amorphous InGaZnO4 with a low mass density of 5.24 g cm⁻³, O atom (bonded to 2 In and 1 Ga; 3.55 Å from the defect) at interstitial H (charge -1; as a hydroxyl; nearest metals Zn at 2.6 Å, In at 2.7 Å, In at 2.7 Å, Ga at 3.0 Å and Ga at 3.3 Å) by r2SCAN (remark: such values missed their lab check; a learned potential made the glass; metals trap two of the electrons, and in HSE06 such forms are almost never as stable as charge +1; includes a lasting rearrangement of the glass) → ¹⁷O quadrupole coupling constant (C_Q) 4.98 MHz, EFG asymmetry parameter η 0.29
dried a-SiO2 slab with a free OH coverage of 1.4 nm⁻² and strained Si exposed at the surface, Si atom (in C3H9Si; bonded to 3 C, and to O of the surface) of reacted SiHMe3 (split into C3H9Si (on O) and H (on Si)), adsorption density 0.69 nm⁻² by PBEsol ΔSCF on r2SCAN+rVV10 geometries (remark: not checked against measurements; one small patch, and a learned potential made the glass; the surface is metastable, as it has a lower form; other products may be lower) → core-level Si 2p3/2 binding-energy shift (relative to Si bonded to H and 3 C in gaseous SiHMe3) 0.51 eV
Ru (0001), bare, reaction CF3COOH → O2CCF3* + H*, supercell area of 1.01 nm² by optB88-vdW//r2SCAN+rVV10 (remark: r2SCAN+rVV10 missed its lab check on barriers) → ETS − EIS, with the adsorbed state as initial state (IS) 0.53 eV, TS energy relative to separated reactants -0.59 eV
Si, Sb_Si–C_i, charge 0, spin 1/2, about Cs symmetry, nucleus: Si with 1 C at 1.77 Å, 2 Si at 2.31 Å and 1 Sb at 2.67 Å, 2.74 Å from the atom with the most spin by r2SCAN on HSE06 geometries (remark: the isotropic part lacks core polarization) → ²⁹Si Fermi contact term -28.8 MHz, axial component b of the ²⁹Si hyperfine tensor (A∥ = a + 2b) 0.37 MHz
gas-phase reaction Si(CH3)3(N(CH3)2) + Si(OH)(CH3)(OSiH3)2 → Si(CH3)(OSiH3)2(OSi(CH3)3) + HN(CH3)2, second reactant: a molecular model of a silanol beside a methyl; surface modeled: a low-k organosilicate by ωB97M-V//ωB97X-D3(BJ) → Eckart-barrier tunneling enhancement factor at the highest saddle point at 100 °C 1, Eckart-barrier tunneling enhancement factor at the highest saddle point at 200 °C 1, Eckart-barrier tunneling enhancement factor at the highest saddle point at 300 °C 1, Eckart-barrier tunneling enhancement factor at the highest saddle point at 400 °C 1
Mo (Im-3m), S_i, lowest-energy site, S coordinated by 6 Mo, relative to gas-phase S2 by PBEsol on rescaled r2SCAN geometries (remark: not checked against measurements) → E_sol (no ZPE) 2.90 eV, ΔE_sol (with r2SCAN ZPE correction) 2.96 eV